Computed values

TiRh4Zn2Ga (P4/mmm); DFT-r2SCAN; crystallographic density Dx 10.10 g/cc; mean nearest-neighbor separation 2.596 Å; a 4.235 Å; lattice constant c 6.049 Å; average Ga-site bond length (8 nearest neighbors) 2.590 Å